| compound | symmetry | case | theory | result | observed |
|---|---|---|---|---|---|
| Mg6Ti3C2O7 | P-3m1 | - | r2SCAN meta-GGA | bulk modulus 188 GPa | - |
| Rb2TlCdGaSe4 | P212121 | - | r2SCAN meta-GGA | bulk modulus 17 GPa | - |
| ZrTeSe | P3m1 | - | r2SCAN+D4, for the best-conducting or the mean polarisation | photon energy at which transitions between bands give an ε2 of 1 for the best-conducting or the mean polarisation 0.63 eV | - |
| Ti4SnC3 | P63/mmc | (10-11) surface | DFT (PBEsol) | surface energy 2.2 J/m² | - |
| Fe2GeS4 | I-4 | - | r2SCANh | calculated band gap 1.7 eV | Fe2GeS4 (Pnma): band gap = 1.36 eV (direct) |
| Ba3Ti3O6(BO3)2 | P-62m | (10-10) face | r2SCAN meta-GGA | surface energy 1.0 J/m² | - |
| monoclinic hafnium molybdate | C2/c | - | r2SCAN meta-GGA | lattice thermal conductivity in its best direction at 300 K by the Boltzmann equation in r2SCAN 3.01 W/(m K); ratio of the lattice thermal conductivity to the linear expansion at 300 K in r2SCAN 0.37 MW/m | - |
| MgOsSe4 | Pna21 | - | r2SCAN meta-GGA | calculated band gap 0.2 eV | - |
| Hg3In2 | I-43d | - | a learned potential, on a structure that the potential relaxed and DFT didn't | volume by a learned potential, on a structure that it relaxed and DFT didn't 26.27 Å³ per atom; formation energy by a learned potential, on a structure that it relaxed and DFT didn't 0.065 eV per atom; energy above rivals by a learned potential, on a structure that it relaxed and DFT didn't 100 meV per atom | - |
| OsN3F2 | P-1 | - | r2SCAN+rVV10 | density 4.99 g/cm³; energy above competing phases 58 meV/atom; cohesive energy 4.87 eV/atom | - |
| BeBCN3 | P63/m | - | HSE06 hybrid DFT | calculated least direct gap 3.19 eV | - |
| TaNbSiTe4 | P21/c | - | HSE06 hybrid DFT | calculated least direct gap 0.58 eV | - |
| CuMg2Se6 | P21/c | - | r2SCAN+rVV10 | volume 22 Å³ per atom | - |
| SbAs3O6 | R3c | - | r2SCAN meta-GGA | shear modulus 26 GPa; Young's modulus 61 GPa | - |
| germanium diarsenide (GeAs2) | Pmc21 | - | r2SCAN meta-GGA | shear modulus 12 GPa; Young's modulus 31 GPa | - |
| Mg2PdZnGe2 | P-4m2 | - | r2SCAN meta-GGA | calculated band gap 0.0 eV | - |